| formula | method | remark | n-type barrier height [eV] | p-type barrier height [eV] |
|---|---|---|---|---|
| R32 Ni3Se2(10-11) on P63/mmc BN(0001) | r²SCAN+rVV10 with HSE06 band edges | this method failed a lab check: a barrier's change between two metals on one substrate | 3.21 | 2.31 |
| R-3 Mo<sub>3</sub>Te<sub>4</sub>(10-11)/Pmc2<sub>1</sub> ScAlN<sub>2</sub>(010) [wurtzite (10-10)] stack | r²SCAN+rVV10 with HSE06 band edges | this method failed a lab check: a barrier's change between two metals on one substrate | 2.80 | 1.41 |